one Mg atom on suspended graphene with a H-saturated double vacancy, each of its 4 edge atoms bearing one H, at its landing site
functional: r²SCAN+rVV10
shortest Mg-H distance: 3.60 angstrom

NiAl(110)-supported Mn_4 cluster (bare support), lowest-energy non-flat-lying structure
functional: r²SCAN+rVV10
shortest intracluster Mn–Mn distance: 2.60 angstrom
distance to the nearest surface Ni atom: 2.41 angstrom
Bader charge transfer from the cluster to the support (positive when the cluster loses electrons): 0.91 e
Hirshfeld-partitioned net spin moment on the supported cluster: 0.5 μB
E<sub>adh</sub> (vs. isolated cluster at its as-adsorbed geometry, positive if bound): 7.17 eV

amorphous In-Ga-Zn oxide (In:Ga:Zn = 1:2:1), Zn atom (neighbours O at 2.04, 2.04, 2.04 and 2.39 Å; H at 1.64 Å; nearest metal Ga at 2.92 Å; 1.64 Å from the defect) at an O vacancy holding one H (charge -1; as H on metal; the missing O was bonded to 1 In, 1 Ga and 1 Zn; nearest metals Ga at 1.6 Å, Zn at 1.7 Å, In at 2.5 Å, Zn at 3.2 Å and Ga at 3.2 Å)
functional: LAK on r²SCAN geometries
remark: such values missed their lab check; a learned potential made the glass; metals trap two of the electrons, and in HSE06 such forms are almost never as stable as charge +1
⁶⁷Zn quadrupolar coupling constant C_Q: -15.7 MHz
quadrupolar asymmetry: 0.40

decomposition of adsorbed Al(CH<sub>3</sub>)<sub>3</sub>F to adsorbed Al(CH<sub>3</sub>)<sub>2</sub>F and adsorbed CH<sub>3</sub> on Al/Ru-terminated RuAl(110)
functional: r²SCAN+rVV10//rev-vdW-DF2
remark: the same calculation in rev-vdW-DF2 missed its lab check; a bond is so stretched that an adsorbate may be little more than its pieces; the slab's lower magnetic state isn't used
activation energy (E<sub>a</sub>) relative to the adsorbed reactant state: 0.12 eV

short-circuited Au(110)/Hf<sub>0.5</sub>Zr<sub>0.5</sub>O<sub>2</sub>(001)/Au(110) capacitor with a polar Pca2_1 film, 8 cation layers, ordered alloy, fcc Au strained to match the film, abrupt interfaces, single domain, polarization referenced to cubic fluorite, layers numbered along the polarization direction
functional: r²SCAN+rVV10
remark: not checked against measurements; the electrode is strained by up to 6.0%; an electrode reconstructed
avg. cation Bader charge, cation plane no. 7: 2.67 e
avg. cation Bader charge, cation plane no. 8: 2.55 e

TaN in P-6m2, Cl trapped at a vacancy of N, Cl next to 6 Ta and 8 N
functional: DFT (r2SCAN)
minimum Cl-Ta distance: 2.34 angstrom
minimum Cl-N distance: 2.91 angstrom
off-centre distance of chlorine from the closest ideal nitrogen site (vacated): 0.00 angstrom

amorphous In-Ga-Zn oxide (In:Ga:Zn = 1:4:1), O atom (bonded to 3 Ga; 1.92 Å from the defect) at an O vacancy holding two H (charge +2; as one H on metal and a hydroxyl; the missing O was bonded to 1 In, 1 Ga and 1 Zn; nearest metals Ga at 2.0 Å, In at 2.2 Å, Zn at 2.2 Å, Ga at 3.2 Å and Ga at 3.8 Å)
functional: HSE06 on r²SCAN geometries
remark: such values missed their lab check; a learned potential made the glass
¹⁷O quadrupole coupling constant (C_Q): 3.47 MHz

gas-phase reaction Hf(CH3)2Cp2 + HOSiH2OSiH2OH → Hf(OSiH2OSiH2OH)(CH3)2Cp + CpH, path: direct proton transfer from the second OH; second reactant: a molecular model of a pair of neighbouring silanols; surface modeled: silica
functional: ωB97X-D3(BJ)
singlet TS entropy with respect to the isolated reactants (step 2 of 2, 298 K, 1 bar): -211.4 J/(mol K)
ZPE(TS) − ΣZPE(separated reactants) for step 2 of 2 on the singlet path: -3.7 kJ/mol

NbN in P-6m2, Ga migration by the vacancy mechanism, on N's site, paired with a vacancy of N, rich limits set by the pure elements or spontaneous vacancies, ignoring other compounds
functional: optB86b-vdW on r²SCAN geometries
remark: the same calculation in r2SCAN missed its lab check; diffusion in real samples may be far faster
Nb-rich activation energy for diffusion via equilibrium vacancies: 4.64 eV
N-rich activation energy for diffusion via equilibrium vacancies: 7.31 eV

β-Si<sub>3</sub>N<sub>4</sub> in P6<sub>3</sub>/m, Ir<sub>i</sub>, charge +1, spin 1, about S6 symmetry, nucleus: Ir with 6 N at 2.46 Å and 6 Si at 2.81 Å, part of the defect and with the most spin
functional: DD-PBE0 on HSE06 geometries
remark: transition-metal guests' couplings missed their lab check; much of the isotropic part may be the PAW potential's error; the PAW potential made test molecules' isotropic parts too large; the orbital term is left out, and may be large; the isotropic part lacks core polarization
isotropic ¹⁹³Ir hyperfine coupling a: -171 MHz

Ga<sub>2</sub>O<sub>3</sub> with an amorphous structure, Ga atom (neighbours O at 1.82, 1.88 and 1.89 Å; H at 1.54 Å; nearest metal Ga at 2.89 Å; 1.54 Å from the defect) at interstitial H (charge -1; as H on metal; nearest metals Ga at 1.5 Å, Ga at 2.5 Å, Ga at 2.8 Å, Ga at 3.0 Å and Ga at 3.2 Å)
functional: DFT (r2SCAN)
remark: such values missed their lab check; a learned potential made the glass; usually not the lowest form at this charge; includes a lasting rearrangement of the glass
quadrupole interaction constant C_Q of the ⁷¹Ga nucleus: -26.8 MHz
quadrupolar asymmetry: 0.33

migration of the F atom deeper into ScSi at its Sc-terminated (010) surface, axes c < a < b, the most weakly bound atom of an adsorbed layer of 5.2 F atoms/nm² (3 per cell), with the others left on the surface, from its most stable site up to 2.15 Å deep to that 2.15 to 4.3 Å deep
functional: BEEF-vdW on rescaled rev-vdW-DF2 geometries
remark: not checked against measurements; not the effective barrier, as the route passes a lower minimum that would trap the atom
energy of the saddle point relative to the starting site, without zero-point energy: 0.13 eV

bare NiSi(010), in the setting Pnma, whose b is the shortest axis, W atom (bonded to 4 N, and to Ni of the surface) of intact adsorbed W(NtBu)2(NMe2)2, coverage 0.44 per nm²
functional: r²SCAN ΔSCF on r²SCAN+rVV10 geometries
remark: its lab check passed, but had no case like this; the thin slab distorts; the surface is metastable, as it has a lower form; partly dissociated, with a bond stretched by over 18%; its calibration, in a metal, may not carry over; less sure for a transition metal in a compound
W 4f7/2 binding energy (referenced to the Fermi level, calibrated to one measured line): 32.49 eV

GaP, Vac<sub>P</sub>–Mg<sub>Ga</sub> complex, charge +1, spin 1/2, about C3v symmetry, nucleus: P with 3 Ga at 2.32 to 2.35 Å and 1 Mg at 2.46 Å, 4.65 Å from the atom with the most spin, mean of 3 alike
functional: DD-PBE0 on HSE06 geometries
remark: this charge is never the stable one
integrated spin magnetization in the atom's Voronoi volume: 0.012 electrons

Ge-Si bond oxidation by H<sub>2</sub>O<sub>2</sub> + NH<sub>3</sub> in water (SiGe, cluster model GeH(OH)<sub>2</sub>-SiH<sub>3</sub>), 3 more explicit waters, c(etchant) = 1 mol/L, etchant preassembled, oxidation in multiple steps
functional: r²SCAN-D4/SMD//B3LYP-D4
remark: this method missed its lab check; the change with temperature is unreliable; ωB97M-V's barriers for Ge and SiGe are far above those from measured etch rates
lg(k/s⁻¹) per bond from Eyring theory at 80 °C and c(preassociated etchant) = 1 mol/L: 5.4

silicon-rich hydrogenated amorphous silicon nitride (SiN:H) with 13% H (modelled as Si52N56H16), one N2 molecule, at one cell's lowest site, centred 2.39 Å from the nearest atom of the undisturbed glass, closest contact N to H 2.32 Å
functional: r²SCAN+rVV10
remark: not checked against measurements; the glass is a bond-switching model; for the intact gas, which may also react with the glass
energy of solution from the gas phase (negative if energetically favourable): -0.01 eV
zero-point correction to the dissolution energy: 0.04 eV

cubic SrF<sub>2</sub> in Fm-3m, cubic fluorite, shear plane (001), shear direction [100], all other σ<sub>ij</sub> = 0
functional: DFT (r2SCAN)
remark: past the first instability in r2SCAN
bond length d of the most stretched F–F pair at a shear strain of 28%: 3.088 angstrom
bond length d of the most stretched F–F pair at a shear strain of 31.5%: 3.147 angstrom
bond length d of the most stretched F–F pair at a shear strain of 35%: 3.213 angstrom
bond length d of the most stretched F–F pair at a shear strain of 38.5%: 3.283 angstrom
bond length d of the most stretched F–F pair at a shear strain of 42%: 3.354 angstrom
bond length d of the most stretched F–F pair at a shear strain of 45.5%: 3.428 angstrom

polar orthorhombic (Pca21) HfO2 with Mg on 6.25% of the cation sites and compensating vacancies on 3.12% of the O sites, (111) film at +2% biaxial strain, one quasi-random Hf30Mg2O62 cell, uniform polarization reversal through the tetragonal structure
functional: r²SCAN+rVV10
remark: the tetragonal structure is distorted
mean anion displacement relative to the cations: 0.468 angstrom
path-averaged Z* per anion: -1.96 e

AlN, Ge<sub>Al</sub>–Ge<sub>Al</sub> complex, charge 0, atom: Ge with 3 N at 2.00 to 2.01 Å, part of the defect
functional: r²SCAN ΔSCF
remark: such values missed their lab check
Ge 2p XPS chemical shift vs. Ge on the Al site (q = +1): -2.20 eV
initial-state term of ΔE<sub>B</sub>(Ge 2p) (reference: Ge on the Al site, defect charge +1): -1.99 eV
final-state screening term in ΔE<sub>B</sub>(Ge 2p) relative to Ge_Al(q = +1): -0.21 eV

interstitial Zn atom in hydrogenated amorphous silicon containing 10 at.% hydrogen, mean over the most stable site of each cell
functional: DD-PBE0 on r²SCAN geometries
remark: not checked against measurements; a learned potential made the glass; charge or spin leaves the guest in some cells; an electronic state is unsure; a charge between them is left out, as it didn't stay on the guest
(0/2+) transition level above the valence band: 0.28 eV

amorphous ternary oxide containing gallium and zinc in a mole ratio of 1 to 2, O atom (bonded to 1 Ga and 3 Zn; 3.45 Å from the defect) at interstitial H (charge +1; as a hydroxyl; nearest metals Zn at 2.2 Å, Ga at 2.5 Å, Zn at 2.5 Å, Zn at 2.9 Å and Ga at 3.0 Å)
functional: DFT (r2SCAN)
remark: not checked against measurements; a learned potential made the glass; without the cell's charged background, about 0.2 eV higher per unit of positive charge; with the core hole its sign may differ
initial-state ΔBE(O 1s) vs. the O mean in the defect-free film: 0.10 eV
initial-state O 1s core-level binding energy shift relative to the same atom in the defect-free structure: 0.06 eV

GaN, Mn<sub>Ga</sub>–In<sub>Ga</sub> complex, charge -1, spin 5/2, about Cs symmetry, nucleus: Ga with 4 N at 1.90 to 1.97 Å, 3.17 Å from the atom with the most spin
functional: hybrid DFT (HSE06)
remark: the isotropic part lacks core polarization
smallest-magnitude principal value of the ⁶⁹Ga hyperfine tensor: 6.50 MHz
gallium-69 hyperfine parameter along the principal axis of second-strongest coupling: 7.20 MHz
largest-magnitude principal value of the ⁶⁹Ga hyperfine tensor: 8.71 MHz

ZnO(10-10) (wurtzite), fluorinated, 11.9 F per square nanometre, C atom (bonded to 2 C and N) of intact adsorbed aniline, θ = 0.75 nm⁻²
functional: r²SCAN on r²SCAN+rVV10 geometries
remark: the surface is metastable, as it has a lower form; a bond of the surface opens
initial-state Bader charge of C (no core hole): 0.25 e
Bader charge of C with the core hole (hole charge included): -0.89 e
increase in the adsorbate's Bader electron population with the core hole (an overestimate of the charge transfer): 0.10

In-Ga-Zn oxide (amorphous, 1:1:2 metal atomic ratio), O atom (bonded to 1 In and 3 Zn at 1.88 to 2.27 Å), defect-free, melt-quenched sample 7
functional: LAK on r²SCAN geometries
remark: such values missed their lab check; a learned potential made the glass
¹⁷O quadrupole coupling constant (C_Q): 2.42 MHz